Computed values

rock salt yttrium mononitride was studied in r2SCAN, where its volumetric mass density equals 5.82 g/cm^3, its E_hull (compound itself excluded from the hull) equals -334 meV atom⁻¹ and its atomization energy per atom equals 6.41 eV atom⁻¹. Experiment gives it a density of 5.9 g/cm³ (cubic, theoretical density) and a cohesive energy of 1197 kJ/mol (heats of formation).
Within r2SCAN, Hg3GaSn2F9 in P-1 is found to have a volumetric mass density of 6.07 g/cm^3, an E_hull (compound itself excluded from the hull) of 107 meV atom⁻¹ and an atomization energy per atom of 3.30 eV atom⁻¹.
Within r2SCAN, rhombohedral H6LuSrTc in R3m is found to have a volumetric mass density of 6.03 g/cm^3 and an atomization energy per atom of 3.48 eV atom⁻¹.
wurtz-kesterite GeLi2Se4Zn was studied in r²SCAN+rVV10, where its volumetric mass density equals 4.21 g/cm^3 and its atomization energy per atom equals 3.37 eV atom⁻¹. When GeLi2Se4Zn (Pc) is measured, the density is 4.193 g/cm³ (monoclinic, calculated from X-ray cell).
trigonal AcAlGe2 in P-3m1 was studied in r2SCAN, where its volumetric mass density equals 6.72 g/cm^3, its E_hull (compound itself excluded from the hull) equals 7 meV atom⁻¹, its atomization energy per atom equals 4.29 eV atom⁻¹ and its Fermi-level density of states equals 0.35 per eV per atom.
MgPdSi in F-43m was studied in r2SCAN, where its volumetric mass density equals 5.05 g/cm^3, its E_hull (compound itself excluded from the hull) equals 160 meV atom⁻¹, its atomization energy per atom equals 3.90 eV atom⁻¹ and its Fermi-level density of states equals 0.43 per eV per atom.
Within r2SCAN, tetragonal NBT (NaBiTi2O6) in P4mm is found to have a volumetric mass density of 5.99 g/cm^3, an E_hull (compound itself excluded from the hull) of 60 meV atom⁻¹ and an atomization energy per atom of 5.57 eV atom⁻¹. Experiment gives Na0.5Bi0.5TiO3 (alloy, rhombohedral perovskite, R3c) a density of 6.01 g/cm³ (ceramic, X-ray density, powder XRD Rietveld).
Within r²SCAN+U, rhombohedral yttrium orthocobaltite (YCoO3) in R-3c (no spin) is found to have a volumetric mass density of 6.41 g/cm^3.